First-principles data

Crystal; Case; Theory; Theoretical Eg [eV]
rhombohedral LaOF(0001) surface; 6.7 Å film; HSE06@PBE; 5.80